Simulation summary

trigonal Mg<sub>5</sub>Hg<sub>3</sub>S<sub>8</sub> (P3m1, #156) by DFT-r2SCAN => m<sub>h</sub>* (harmonic average over directions) 0.438 m₀
cubic Ca<sub>6</sub>Pb<sub>2</sub>NF (Fm-3m, #225) by DFT-r2SCAN => m<sub>h</sub>* (harmonic average over directions) 0.092 m₀
cubic MgTlBi (F-43m, #216) by DFT-PBEsol (remark: doubtful) => m<sub>h</sub>* (harmonic average over directions) 0.108 m₀
tetragonal NaCa<sub>2</sub>PO (P4/mmm, #123) by r²SCAN+D3(BJ) => m<sub>h</sub>* (harmonic average over directions) 0.274 m₀
tetragonal Cs<sub>2</sub>HgSiSe<sub>4</sub> (I-42m, #121) by DFT-r2SCAN (remark: doubtful) => m<sub>h</sub>* (harmonic average over directions) 0.873 m₀
orthorhombic K<sub>4</sub>Ga<sub>3</sub>BC<sub>4</sub> (Imm2, #44) by DFT-HSE06 => m<sub>h</sub>* (harmonic average over directions) 0.354 m₀
monoclinic La<sub>4</sub>Ti<sub>4</sub>SiGeO<sub>18</sub> (Cm, #8) by DFT-PBEsol (remark: doubtful) => m<sub>h</sub>* (harmonic average over directions) 2.782 m₀
rhombohedral strontium zincate (R-3m, #166) by DFT (LDA) => m<sub>h</sub>* (harmonic average over directions) 1.248 m₀, isotropic shear modulus μ (Hill approximation) 12.67 GPa, Young's modulus (Voigt–Reuss–Hill average) 36.01 GPa, elastic constant C<sub>11</sub> 94.49 GPa, elastic constant C<sub>12</sub> 44.78 GPa
Hg2SiGeP4 (I-4) by WC => m<sub>h</sub>* (harmonic average over directions) 0.132 m₀
monoclinic Sr<sub>5</sub>Se<sub>2</sub>S<sub>2</sub>Te (Cm, #8) by BEEF-vdW => m<sub>h</sub>* (harmonic average over directions) 0.506 m₀, excess enthalpy over a mechanical mixture of I4/m Sr<sub>5</sub>Se<sub>4</sub>Te and I4/m Sr<sub>5</sub>S<sub>4</sub>Te 4.541 meV atom⁻¹
trigonal RbZnBiF<sub>6</sub> (P312, #149) by r²SCAN+D3(BJ) (remark: doubtful) => m<sub>h</sub>* (harmonic average over directions) 8.483 m₀
Ga4AlP4As (I-4m2) by SCAN+rVV10 => m<sub>h</sub>* (harmonic average over directions) 0.247 m₀